First-principles data

* ordered Ba3Sb1.5P0.5 in P21/c: r²SCAN+rVV10 density-of-states mass of conduction electrons 0.31 m_e, 300 K effective density of conduction-band states NC 4.3e+18 cm^-3, ΔE to next CB 0.43 eV, hole effective mass 3.2 m_e, effective hole mass for density of states calculations 7.0 m_e, NV (300 K) 4.6e+20 cm^-3
* Ba2AgPuO6 in I4/m: r2SCAN meta-GGA energy above hull (E_hull) 0.0 meV per atom, energy of cohesion 5.22 eV/atom, ρ 7.52 g/cm³, ΔEf with SOC -2.565 eV/atom
* francium lithium indium arsenide (Fr2LiInAs2) in Ibam: r²SCAN+rVV10 heat of formation -0.68 eV/atom
* Yb3B5O12 in Pmna: r2SCAN meta-GGA total magnetic moment per atom 0.15 μB per atom
* Na2Ir(OH)6 in P-1: r²SCAN+rVV10 max. atomic-sphere spin moment ms 0.50 μB
* K3CeU2O9 in P3m1: r²SCAN+U total magnetic moment per atom 0.07 μB per atom
* ordered CaSe0.25S0.75 in P4/mmm: r2SCAN meta-GGA r2SCAN gap without SOC 2.67 eV
* Sr2ZnPN in P21/m: r²SCAN shifted to the HSE06 gap principal refractive index at 589 nm (axis inclined 5° to c) 2.74, 589 nm index of refraction with vibration direction approximately normal to (100) 3.05, refractive index for 589 nm light polarised parallel to the b-axis 3.32
* barium lutetium oxide (Ba3Lu4O9) in R32: r²SCAN with spin–orbit coupling valence-band spin splitting Δv 0.00 meV, spin-orbit-induced spin splitting in the conduction band 0.00 meV
* cesium iron indium hydride (CsFeInH6) in P312: r²SCAN with spin–orbit coupling r2SCAN+SOC band gap 1.67 eV
* La4PtAu intermetallic in P21/m: r2SCAN meta-GGA C46 -4.3 GPa
* NpSbS in P4/nmm: r2SCAN meta-GGA N(EF) with SOC 0.06 per eV per atom